Calculated properties

Experimentally, BaFe2O4 (Cmc21) has a density of 4.806 g/cm³ (orthorhombic, X-ray density, XRD Rietveld refinement). With DFT-r2SCAN, we obtain for BaFe2O4 (space group Cmc21) a ρ of 4.83 g/cm3, a formation energy with respect to competing phases of -45 meV/atom and a cohesive energy of 5.43 eV atom⁻¹.

Calculations on W2AuP3 (tungsten gold phosphide) (space group P-6m2, no. 187) with r2SCAN+rVV10 yield a ρ of 11.13 g/cm3, a cohesive energy of 5.57 eV atom⁻¹ and a DOS at EF of 0.505 per eV per atom.